Computed values

HSE06 gives near-interfacial H_i defect in an a-Al₂O₃/a-In₃GaZn₂O₈ stack (depth of 0.5 Å in amorphous Al₂O₃ from interface 2, 1 O neighbor(s) in charge state +1, 1 In and 1 Zn neighbor(s) in charge state -1) (remark: one site in one model; one charge is only metastable; its depth differs with its charge; this method missed its lab check; includes rebonding) a vertical level above valence band of amorphous In3GaZn2O8 (charge 0 to +1) of 0.14 eV, a relaxation energy after the vertical transition (charge 0 to +1) of 5.74 eV and a mass-weighted displacement ΔQ between the charge states (+1/0) of 14.6 amu^½ Å.